Calculated properties

DFT (r2SCAN) predicts that HfC (Fm-3m) (in tension along [110], other stresses relaxed) (remark: past the first instability in r2SCAN) has a shortest Hf-C distance (among the unstrained crystal's neighbours, at the highest stress) of 2.22 Å and a longest Hf-C distance (among the unstrained crystal's neighbours, at the highest stress) of 2.63 Å.